Computed values

Compound & Symmetry & Case & Functional & Remark & Result & experiment \\
\hline
MgGeP$_2$ & I$\bar{4}$2d, tetragonal & Pt on the Ge site (Pt$_\text{Ge}$), 1 in 8 & LDA & doubtful: it includes the strain energy of another functional's geometry & substitution energy 1.22 eV & - \\
A15 Nb$_3$Ir & - & Ta on the Ir site (Ta$_\text{Ir}$), 1 in 8 & r2SCAN & - & substitution energy 1.90 eV & - \\
Y$_2$GeAs & Cmcm, orthorhombic & (001) slab, 7.9 Å film & HSE06 & - & calculated band gap 0.00 eV & - \\
Cu3Au-type Pd$_3$Sn & - & Bi on the Pd site (Bi$_\text{Pd}$), 1 in 24 & SevenNet-l3i5 (machine-learned potential) & - & substitution energy 1.23 eV & - \\
BeZn4S5 & I-4m2 & (100) surface, 7.4 Å film & mBEEF & doubtful: it includes the strain energy of another functional's geometry & surface energy 0.45 J/m2 & - \\
CrCo$_3$ intermetallic & Pm$\bar{3}$m, cubic & - & PBEsol & - & lattice constant a 3.445 Å & - \\
SrTa2O6 & Pnma & Ru substituting for Ta, 1 in 8 & r2SCAN & - & net spin moment of the cell 3 μB; largest spin moment on one atom 1.709 μB & - \\
MgHfRhGa intermetallic & F$\bar{4}$3m, cubic & Zn on the Ga site (Zn$_\text{Ga}$), 1 in 8 & HSE06 & - & substitution energy 0.35 eV & - \\
BeGeN$_2$ & Pna2$_1$, orthorhombic & (010) slab, 8.9 Å film & HSE06 & - & mean distance to the nearest neighbour 1.722 Å; distance between the film's outermost nuclei 7.360 Å; shortest distance between two atoms 1.587 Å & - \\
V$_3$Ru intermetallic & Cmcm, orthorhombic & - & WC & doubtful: it includes the strain energy of another functional's geometry & formation energy -0.30 eV/atom & - \\
MgPtPd$_4$ intermetallic & Cmmm, orthorhombic & (100) slab, 7.8 Å film & r2SCAN & - & mean distance to the nearest neighbour 2.701 Å; distance between the film's outermost nuclei 5.883 Å; shortest distance between two atoms 2.681 Å & - \\
AlGaS2F2 & Pm & - & PBEsol+D3(BJ) & doubtful: it includes the strain energy of another functional's geometry & energy of mixing from GaSF and AlSF in the P3m1 structure 0.411 meV/atom & - \\
YScPt$_2$Ag$_2$ intermetallic & Pm, monoclinic & - & BEEF-vdW & - & density of states within about 0.4 eV of the Fermi level 0.510 states/eV per atom & - \\
rock-salt ZnO & Fm-3m & Na substituting for Zn, 1 in 27 & r2SCAN & - & calculated widest gap near the Fermi level 1.690 eV; calculated gap between filled and empty levels 0.000 eV & undoped ZnO (P63mc): band gap = 3.44 eV \\
La$_4$Ge$_2$As & I$\bar{4}$2d, tetragonal & Ga on the Ge site (Ga$_\text{Ge}$), 1 in 8 & r2SCAN+SOC & - & density of states within about 0.4 eV of the Fermi level 0.692 states/eV per atom & - \\
LaPbSbO6 & P312 & (11-20) surface, 10.9 Å film & HISS & - & ionization energy 8.42 eV & - \\
La$_6$NO$_5$ & C2/m, monoclinic & neutral O vacancy (V$_\text{O}$) (site 1 of 3), 36-atom cell, from the pure elements & PBEsol & - & formation energy 6.67 eV & - \\
Ga$_6$Al$_2$P$_3$As$_5$ & Pm, monoclinic & neutral antisite As on the Al sublattice (As$_\text{Al}$) (site 1 of 2), 32-atom cell & DD-r2SCANH & doubtful & calculated widest gap near the Fermi level 0.358 eV & - \\
CaZnAsH & R$\bar{3}$m, rhombohedral & (11$\bar{2}$0) slab, 10.2 Å film & LDA & - & calculated smallest direct gap 0.930 eV & - \\
Nb2RuIr3 & P2/m & - & PBEsol & doubtful: it relaxed to a cell whose proportions differ from the given one's by over 8% & volume 14.9 Å³/atom & - \\
Nb2RhS6 & C2/m & - & r2SCAN+D3(BJ) & - & volume 19.0 Å³/atom & - \\
SrAs$_2$Se$_3$S & P1, triclinic & - & HSE06 & - & formation energy -0.70 eV/atom & - \\
lithium chromium chloride Li$_5$CrCl$_8$ & Cmmm, orthorhombic & neutral Cl vacancy (V$_\text{Cl}$) (next to 5 Li), 28-atom cell, from the pure elements & PBEsol & - & formation energy 2.91 eV & - \\
NbAu$_2$Zn$_3$ intermetallic & P4/mmm, tetragonal & (101) slab, 11.1 Å film & HSE06 & - & work function 4.61 eV & - \\